DFT results

We ran MS0 on the beryllium mercury zinc selenide BeHgZnSe$_3$ in Imm2, #44 and found that its E$_f$ is -0.56 eV per atom.
When the Ru-Al compound Ru$_2$Al$_3$ in I4/mmm, #139 is calculated with MACE-MPA-0 (machine-learned potential), the E$_f$ is -0.70 eV per atom.
When Ag$_3$GaP$_2$O$_8$ in C2/m, #12 is calculated with DFT (PBEsol), the E$_f$ is -1.52 eV per atom.
When KMgAsCl$_6$ in P312, #149 is calculated with PBEsol+D3, the E$_f$ is -1.51 eV per atom.
When HfPb$_2$GeO$_8$ in Cmm2, #35 is calculated with r2SCAN meta-GGA, the E$_f$ is -1.88 eV per atom.
When ordered Ba$_{0.75}$Ca$_{0.25}$O in Cmmm, #65 is calculated with r2SCAN meta-GGA, the E$_f$ is -2.78 eV per atom.
When NbMoSe$_2$Te$_2$ in P3m1, #156 is calculated with rVV10, the E$_f$ is -0.46 eV per atom.
When Cs$_2$GeClBr$_5$ in I4mm, #107 is calculated with AM05, the E$_f$ is -1.52 eV per atom.
When CSbO$_3$ in R$\bar{3}$m, #166 is calculated with rVV10, the E$_f$ is -1.27 eV per atom.
We ran PET-OMAD-S (machine-learned potential) on ZrTi2RuN4 in R3m and found that its E$_f$ is -1.34 eV per atom.
When ReVS3Te in No. 156 is calculated with SCAN+rVV10, the E$_f$ is -0.51 eV per atom.
We ran r2SCAN meta-GGA on Ga$_5$AlP$_3$As$_3$ in P3m1, #156 and found that its E$_f$ is -0.52 eV per atom.
When ZnCdHgSe2Te in Cm is calculated with DFT-LDA (remark: doubtful: it includes the strain energy of another functional's geometry), the E$_f$ is -0.37 eV per atom.
We ran WC on ordered Sc$_{0.5}$Ga$_{0.5}$N in C2/m, #12 (remark: doubtful: it includes the strain energy of another functional's geometry) and found that its E$_f$ is -1.32 eV per atom.
When Tl$_4$InBr$_3$I$_2$ in C2/m, #12 is calculated with DFT-LDA, the E$_f$ is -0.91 eV per atom.
When the strontium zinc phosphide SrZnP in C2/m, #12 is calculated with HSE06 hybrid DFT, the E$_f$ is -0.83 eV per atom.
We ran vdW-DF2 on MgB$_2$SiO$_6$ in R$\bar{3}$, #148 (remark: doubtful: it includes the strain energy of another functional's geometry) and found that its E$_f$ is -2.74 eV per atom.
When the magnesium platinum phosphide MgPt$_5$P in P4/mmm, #123 is calculated with r2SCAN meta-GGA, the E$_f$ is -0.64 eV per atom.
We ran HSE06 hybrid DFT on the Ti-W-Al compound Ti$_3$WAl$_4$ in C2, #5 (remark: doubtful: it includes the strain energy of another functional's geometry) and found that its E$_f$ is -0.27 eV per atom.
We ran HSE06+D3(BJ) on TiTe$_2$Se in P2$_1$/m, #11 and found that its E$_f$ is -0.77 eV per atom.
We ran MACE-MPA-0 (machine-learned potential) on Y2Zr2Ir4AlGa in C222 and found that its E$_f$ is -0.81 eV per atom.
We ran DFT (PBEsol) on In$_6$N$_3$S$_2$O in C2/m, #12 and found that its E$_f$ is -0.12 eV per atom.
We ran PET-OMAD-S (machine-learned potential) on AlGa2Ge in P4/mmm and found that its E$_f$ is 0.07 eV per atom.
We ran r2SCAN meta-GGA on the Zr-Sc-Zn compound Zr$_3$Sc$_2$Zn in P4/mmm, #123 and found that its E$_f$ is -0.07 eV per atom.